Simulation summary

[r²SCAN] (B, Gd)-codoped w-AlN with B on 4.17% and Gd on 4.17% of cation sites, σ = 0, single SQS configuration, Al44B2Gd2N48 (remark: not checked against measurements): a-axis lattice constant = 3.116 Å, cell length c = 4.989 Å
[LDA] layered hexagonal AlN alloyed with Lu (50% of the cation sublattice), flat layers imposed, σ = 0, single SQS configuration, Al24Lu24N48 (remark: not checked against measurements): a-axis lattice constant = 3.554 Å, cell length c = 4.485 Å
[LDA] Zn+Zr co-substituted rocksalt AlN (cation-site fractions: 25% Zn, 25% Zr), σ = 0, single SQS configuration, Al24Zn12Zr12N48 (remark: not checked against measurements): a-axis lattice constant = 4.254 Å
[GGA-PBEsol] In3Ni2 [P-3m1, No. 164]: cell parameter a = 4.3597 Å, cell length c = 5.2633 Å; vs measured: a = 4.39, c = 5.3 Å (δ', D5_13)